First-principles data

r2SCAN+rVV10 gives a 5-layer MoSe2 stack with AbA CaC AbA BcB CaC stacking (bottom-up stacking notation, uppercase anions) (remark: not checked against measurements) a conduction band minimum at 0.56 of the way along Γ–K relative to the top vacuum level of -4.232 eV, a wavefunction weight on layer 1 from the bottom at the conduction band edge E_c of 14 %, a wavefunction weight on layer 2 from the bottom at the conduction band edge E_c of 41 %, a wavefunction weight on layer 3 from the bottom at the conduction band edge E_c of 31 %, a wavefunction weight on layer 4 from the bottom at the conduction band edge E_c of 12 % and a wavefunction weight on layer 5 from the bottom at the conduction band edge E_c of 2 %. r2SCAN+rVV10 predicts that two-layer MgCl2 with antiparallel alignment and atomic planes ordered AbC AcB from bottom to top (bottom-up stacking notation, uppercase anions) (remark: not checked against measurements; the conduction edge is a shallow state that may depend on the vacuum's width) has a CBM energy at the Γ point referenced to the top-surface vacuum level of -1.766 eV, a wavefunction weight on layer 1 from the bottom at the conduction band edge E_c of 51 % and a wavefunction weight on layer 2 from the bottom at the conduction band edge E_c of 49 %.